DFT results

LAK on r2SCAN geometries predicts that an O atom (bonded to 1 In and 3 Zn; 2.95 Å from the defect) at an O vacancy holding one H (charge -1; as H on metal; the missing O was bonded to 1 In, 1 Ga and 2 Zn; nearest metals Ga at 1.5 Å, Zn at 1.9 Å, In at 2.0 Å, Zn at 2.7 Å and Zn at 2.8 Å) in amorphous InGaZnO_x (In/Ga/Zn molar ratio 5/1/6) (remark: such values missed their lab check; a learned potential made the glass; it may ionize in a larger cell; metals trap two of the electrons, and in HSE06 such forms are almost never as stable as charge +1) has a ¹⁷O C_Q of -0.70 MHz. HSE06 on r2SCAN geometries gives an O atom (bonded to 3 In and 1 Zn; 2.99 Å from the defect) at interstitial H (charge -1; as H on metal; nearest metals Zn at 1.7 Å, Zn at 1.8 Å, Zn at 2.8 Å, Zn at 3.0 Å and In at 3.0 Å) in amorphous InGaZnO_x (In/Ga/Zn molar ratio 1/1/2) (remark: such values missed their lab check; a learned potential made the glass; usually not the lowest form at this charge) a ¹⁷O C_Q of 2.09 MHz. LAK on r2SCAN geometries predicts that an O atom (bonded to 2 In and 2 Ga; 3.66 Å from the defect) at an O vacancy with one H 2.2 Å away (charge -1; as H on metal; the missing O was bonded to 3 Ga; the metals nearest to the vacant site are Ga at 1.5 Å, Ga at 1.6 Å, Ga at 2.2 Å, In at 3.2 Å and Ga at 3.4 Å) in a-InGaO (In:Ga = 1:5) (remark: such values missed their lab check; a learned potential made the glass; metals trap two of the electrons, and in HSE06 such forms are almost never as stable as charge +1) has a ¹⁷O C_Q of -1.86 MHz. LAK on r2SCAN geometries predicts that an O atom (of a hydroxyl; neighbours Ga at 1.83 Å (which has 4 O), Zn at 1.95 Å (4 O); H at 0.996 Å; 1.0 Å from the defect) at interstitial H (charge -1; as a hydroxyl; nearest metals Ga at 2.4 Å, Zn at 2.5 Å, Zn at 2.5 Å, Ga at 2.8 Å and Ga at 3.0 Å) in a-GaZnO (Ga:Zn = 1:1) (remark: such values missed their lab check; a learned potential made the glass; metals trap two of the electrons) has a ¹⁷O C_Q of 6.08 MHz and an electric field gradient asymmetry parameter of 0.60.